Simulation summary

Mn3NaSe6 (No. 164)
functional: r2SCAN+DMFT at 600 K with a fixed double counting, paramagnetic
DMFT gap in the paramagnetic phase: 0.0 eV
largest instantaneous local magnetic moment along one axis from DMFT: 3.55 Bohr magnetons
long-time local moment from DMFT: 3.32 Bohr magnetons